{"formula": "low-density a-InGaZnO4 model with ρ = 5.24 g·cm⁻³", "case": "O atom (bonded to 3 In and 1 Zn; to 2 In and 1 Zn without the defect; 3.29 Å from the defect) at interstitial H (charge -1; as H on metal; nearest metals Zn at 1.6 Å, In at 2.0 Å, Ga at 2.9 Å, Ga at 3.1 Å and In at 3.3 Å)", "xc": "r2SCAN meta-GGA", "remark": "not checked against measurements; a learned potential made the glass; usually not the lowest form at this charge; without the cell's charged background, about 0.2 eV higher per unit of positive charge; with the core hole its sign may differ", "initial-state O 1s binding energy relative to the average for oxygen in the defect-free film [eV]": -0.47, "initial-state O 1s core-level shift (CLS) from the same atom's binding energy in the pristine structure [eV]": -0.28}